DFT results

crystal	case	method	remark	interatomic separation r(C-Se) for the 4 Se atoms closest to C [Å]	C–Se bond-stretching force constant (4 nearest Se neighbours) [eV/Å²]
zinc selenide (ZnSe)	C-for-Zn substitution, neutral charge state	HSE06	from a small supercell, whose images affect the defect strongly	2.31	1.3